Simulation summary

formula	space group	system	functional	remark	result
La5AgIn4	P4/mmm	(110) surface, 10.4 Å film	DFT-r2SCAN	-	density of states within about 0.2 eV of the Fermi level 0.861 states/eV per atom
RhCo3	P4/mmm	-	N12	-	density of states within about 0.2 eV of the Fermi level 1.421 states/eV per atom; mean Fermi velocity 2.723 10⁵ m/s; spin polarisation near the Fermi level -37.13 %; largest spin moment on one atom 1.632 μB
WMo₂Cr	P4/mmm	-	r²SCAN+rVV10	doubtful	density of states within about 0.2 eV of the Fermi level 0.508 states/eV per atom; mean Fermi velocity 4.477 10⁵ m/s
Ta2BP	P63/mmc	-	DFT-r2SCAN	-	density of states within about 0.2 eV of the Fermi level 0.204 states/eV per atom
AgCu₃Al₃ (112̄0)	R3m	t_film = 6.9 Å	DFT-HSE06	-	density of states within about 0.2 eV of the Fermi level 0.289 states/eV per atom
ScPd₄As₂ (001)	P4₂/mnm	t_film = 4.0 Å	DFT-r2SCAN	-	density of states within about 0.2 eV of the Fermi level 0.832 states/eV per atom
Mg₃Ga (111)	Pm3̄m	t_film = 12.4 Å	HISS	doubtful	density of states within about 0.2 eV of the Fermi level 0.320 states/eV per atom
TaSn₃S₄Se₄	Pm	nanosheet, 1-layer	HSE06+D3(BJ)	doubtful	density of states within about 0.2 eV of the Fermi level 0.192 states/eV per atom
Sr₃MgIn₂ (110)	P4/mmm	t_film = 5.7 Å	DFT-PBEsol	doubtful: this method may have relaxed the cell to another structure than the given one	density of states within about 0.2 eV of the Fermi level 0.974 states/eV per atom
Pt₅In	-	thin (010)-oriented layer, ~8 Å thick ({110} of the parent cubic lattice), outermost Pt replaced by Pd	DFT-r2SCAN	-	density of states within about 0.2 eV of the Fermi level 1.144 states/eV per atom
molybdenum phosphide (110)	I4₁md	t_film = 4.5 Å	BEEF-vdW	-	density of states within about 0.2 eV of the Fermi level 0.985 states/eV per atom
FePt₄ (101̄1)	R3̄m	t_film = 7.1 Å	DFT-r2SCAN	-	density of states within about 0.2 eV of the Fermi level 1.095 states/eV per atom; spin polarisation near the Fermi level 2.69 %; largest spin moment on one atom 3.449 μB
SrAgCu₂Sb₂ (101̄0)	P3̄m1	t_film = 3.8 Å	DFT-PBEsol	-	density of states within about 0.2 eV of the Fermi level 0.452 states/eV per atom
Ti₂VO₆ (100)	Pnnm	t_film = 9.3 Å	DFT-PBEsol	-	density of states within about 0.2 eV of the Fermi level 0.431 states/eV per atom; spin polarisation near the Fermi level 80.59 %; largest spin moment on one atom 0.950 μB
Ti₄TaRu (010)	C2/m	t_film = 6.7 Å	DFT-HSE06	-	density of states within about 0.2 eV of the Fermi level 0.725 states/eV per atom
HfRuNiSi₂	I4̄m2	-	DFT-r2SCAN	-	density of states within about 0.2 eV of the Fermi level 0.420 states/eV per atom